{"compound": "α-Al2O3", "space_group": "R-3c", "system": "Zr on Al's site next to interstitial H, charge 0, atom: Al with 1 H at 1.79 Å and 6 O at 1.89 to 2.05 Å, 1.8 Å from the defect", "method": "r²SCAN ΔSCF", "remark": "such values missed their lab check, which had only other elements", "Al 2p core-level shift (CLS) referenced to the ideal bulk crystal [eV]": 0.11, "initial-state contribution to the Al 2p core-level shift relative to the perfect crystal [eV]": 0.25, "final-state relaxation contribution to the Al 2p BE shift from the perfect-lattice value [eV]": -0.14}
{"compound": "wurtzite AlN", "system": "nitrogen–aluminum divacancy (VN–VAl), charge -2, atom: Al with 4 N at 1.78 to 1.92 Å, 3.1 Å from the defect", "method": "HSE06 ΔSCF on r²SCAN geometries", "remark": "such values missed their lab check, which had only other elements", "Al 2p core-level shift (CLS) referenced to the ideal bulk crystal [eV]": -1.39}
{"compound": "Al2O3 on SiO2 (both amorphous)", "system": "Al atom (bonded to 4 O at 1.70 to 1.85 Å; 2.9 Å from the defect's centre; 3.1 Å into the amorphous Al2O3 from the interface) at an O vacancy with added H (charge +3; 1.9 Å into the amorphous Al2O3 from the interface) in a stack", "method": "PBEsol ΔSCF on HSE06 geometries", "remark": "atoms' shifts narrowly missed their lab check; one small model of the interface; includes a wider rearrangement of the stack; atoms move off their sites; the passivant doesn't stay bonded at the defect; the frozen core made Al's shifts 12% off in test molecules", "ΔEB(Al 2p) relative to the same atom in the defect-free system [eV]": 1.53, "initial-state part of the defect-induced Al 2p BE shift (same atom, with vs. without the defect) [eV]": 1.59, "final-state contribution to the Al 2p core-level shift relative to the same atom without the defect [eV]": -0.06}